DFT results

In2Au11Ag7(0001) surface [P-3m1, No. 164], sites: 1
functional: RPA, on RPBE's structures
adsorption energy of OH in the RPA: 0.96 eV

AlW [P4/nmm, No. 129]
functional: r2SCAN
density: 11.41 g/cm³
energy above competing phases: 27 meV/atom
cohesive energy: 5.90 eV/atom
states at Fermi level: 0.40 per eV per atom

Ru2Ca2SrO7 [Cmc2_1, No. 36]
functional: r2SCAN+rVV10
volume: 12.3 Å³/atom

Ta4VSi3 [I4/mcm]
functional: PBEsol
net magnetic moment: 0.00 μB/atom

PbHf3B [Pm-3m, No. 221]
functional: r2SCAN
bulk modulus: 127 GPa

Ti4Hg2N3 [P-3m1, No. 164]
functional: r2SCAN
net magnetic moment: 0.00 μB/atom

bismuth titanate (Bi4Ti3O12) [Cc, No. 9]
functional: HSE06
complexity factor of the electrons in HSE06: 1.3
electron mass in HSE06, in the lightest direction: 0.76 mₑ
electron mass in HSE06, in the heaviest direction: 16.41 mₑ
least vertical distance from the electrons' band to the next, near its edge, in HSE06: 0.19 eV
assured complexity factor of the electrons in HSE06: 1.3
assured density-of-states mass of the electrons in HSE06: 1.35 mₑ

CsSi3BP4 [P21/m]
functional: an optimally tuned hybrid (PBE-based, with a spin-orbit correction)
calculated excess of the least direct gap over the band gap, by the optimally tuned hybrid: 0.06 eV

Ti3La2O9 [C2/m, No. 12]
functional: r2SCAN
remark: with most of the surface rearranged
elongation of the equilibrium shape: 1.09
flatness of the equilibrium shape: 1.1
share of the equilibrium shape on its main form of face: 27 %
mean surface energy of the equilibrium shape: 1.13 J/m²
formation energy of a 5 nm particle: -3.430 eV per atom

CsHf2Zr2N5 [P63/mmc], (0001) surface
functional: r2SCAN+rVV10
surface energy: 0.22 J/m2

Y2Ir2Zn [Immm], (100) surface
functional: r2SCAN
adsorption energy of whole CH4 in r2SCAN: -0.14 eV

Ga10Ir2La5SrBa2 [R-3m, No. 166]
functional: r2SCAN+rVV10
shear modulus: 17 GPa
Young's modulus: 45 GPa